Task: estimate the hybrid DFT (HSE06) result for FeCo3 (space group Pm-3m).
Answer: density of states within about 0.2 eV of the Fermi level 0.350 states/eV per atom, spin polarisation near the Fermi level -52.35 % and largest spin moment on one atom 3.082 μB

Q: What does DFT (r2SCAN) give for PtPd₃Te₆ (space group R3m, #160)?
A: The density of states within about 0.2 eV of the Fermi level is 0.353 states/eV per atom.

Task: estimate the DFT (r2SCAN) result for Al₄Co₂RhRu (space group I4/mmm, #139) (+1.5% biaxial strain in (001), no Poisson relaxation) (remark: doubtful: the average over energy may be far from the value at the Fermi level itself, and can even change the other way).
Answer: density of states within about 0.2 eV of the Fermi level 0.250 states/eV per atom

Task: estimate the DFT (LDA) result for SnCdTi₆ (space group Pmm2, #25).
Answer: density of states within about 0.2 eV of the Fermi level 1.032 states/eV per atom